Calculated properties

Formula; Space group; Theory; Result
CaPt3Al2; P6/mmm; DFT-PBEsol; "C33 302.6 GPa; C44 66.29 GPa; direction-averaged ω_p 5.566 eV; Drude plasma frequency for light polarized in the basal plane 3.276 eV; Drude plasma energy ħω_p along the c axis 8.455 eV; direction-averaged ρλ 15.53 10⁻¹⁶ Ω m²"
BaRuP; P4/nmm; DFT-HSE06; "C33 37.82 GPa; C44 3.40 GPa; VRH Poisson's ratio 0.273"
CsRb2YI6; R3; SOGGA; "C33 8.53 GPa; C44 3.89 GPa; VRH Poisson's ratio 0.369; longitudinal sound speed in the polycrystalline material 1.851 km/s; polycrystalline transverse sound velocity 0.843 km/s; Debye temperature from elastic wave velocities 75.96 K"
Zr6C2B; P-31m; DFT-PBEsol; "C33 180.0 GPa; C44 18.16 GPa; VRH Poisson's ratio 0.313"
Ti5S2Se6Te2; P3m1; rVV10; "C33 41.93 GPa; C44 11.57 GPa; VRH Poisson's ratio 0.257"
TaRuCo; P63/mmc; DFT-PBEsol; "C33 497.1 GPa; C44 75.20 GPa; VRH Poisson's ratio 0.323; longitudinal sound speed in the polycrystalline material 5.565 km/s; polycrystalline transverse sound velocity 2.849 km/s; Debye temperature from elastic wave velocities 399.6 K"
CsTlO2; R-3m; DFT-PBEsol; "C33 135.4 GPa; C44 24.49 GPa; VRH Poisson's ratio 0.352; longitudinal sound speed in the polycrystalline material 3.649 km/s; polycrystalline transverse sound velocity 1.744 km/s; Debye temperature from elastic wave velocities 222.8 K"
La2AgAl7; P-4m2; DFT-PBEsol; "C33 135.0 GPa; C44 37.46 GPa; VRH Poisson's ratio 0.289; longitudinal sound speed in the polycrystalline material 5.269 km/s; polycrystalline transverse sound velocity 2.868 km/s; Debye temperature from elastic wave velocities 347.4 K"
Ti6GaSn2; P-62m; DFT-PBEsol; "C33 145.6 GPa; C44 76.88 GPa; VRH Poisson's ratio 0.292; longitudinal sound speed in the polycrystalline material 5.677 km/s; polycrystalline transverse sound velocity 3.075 km/s; Debye temperature from elastic wave velocities 392.0 K"
Ba2SrLu4O9; R3; DFT-PBEsol; "C33 231.4 GPa; C44 44.46 GPa; ω_max(Γ) of the simulation cell 676.7 1/cm; ΔE_mix vs. R3 Ba3Lu4O9 and R3 Sr3Lu4O9 -9.792 meV atom⁻¹; VRH Poisson's ratio 0.300; longitudinal sound speed in the polycrystalline material 4.969 km/s"
BaCuZnAs2; I-4m2; DFT-PBEsol; "C33 63.81 GPa; C44 31.38 GPa; direction-averaged ω_p 3.827 eV; Drude plasma frequency for light polarized in the basal plane 3.783 eV; Drude plasma energy ħω_p along the c axis 3.915 eV; direction-averaged ρλ 19.70 10⁻¹⁶ Ω m²"
BaAs; P-62m; DFT-PBEsol; "C33 53.93 GPa; C44 22.68 GPa; VRH Poisson's ratio 0.303; longitudinal sound speed in the polycrystalline material 3.443 km/s; polycrystalline transverse sound velocity 1.829 km/s; Debye temperature from elastic wave velocities 186.4 K"
Hg3Zn4Se7; R3; DFT-PBEsol; "C33 99.53 GPa; C44 18.61 GPa; VRH Poisson's ratio 0.337; longitudinal sound speed in the polycrystalline material 3.590 km/s; polycrystalline transverse sound velocity 1.780 km/s; Debye temperature from elastic wave velocities 203.8 K"
BaMnGa2Ge; P4/mmm; WC; "C33 218.9 GPa; C44 35.29 GPa; VRH Poisson's ratio 0.231; longitudinal sound speed in the polycrystalline material 4.816 km/s; polycrystalline transverse sound velocity 2.849 km/s; Debye temperature from elastic wave velocities 342.6 K"
HfZrN2O; I4mm; DFT-PBEsol; "C33 278.2 GPa; C44 19.20 GPa; VRH Poisson's ratio 0.384; longitudinal sound speed in the polycrystalline material 6.016 km/s; polycrystalline transverse sound velocity 2.610 km/s; Debye temperature from elastic wave velocities 339.5 K"
LuTi2InC; P4/mmm; DFT-HSE06; "C33 283.9 GPa; C44 79.85 GPa; VRH Poisson's ratio 0.203; longitudinal sound speed in the polycrystalline material 5.836 km/s; polycrystalline transverse sound velocity 3.564 km/s; Debye temperature from elastic wave velocities 455.5 K"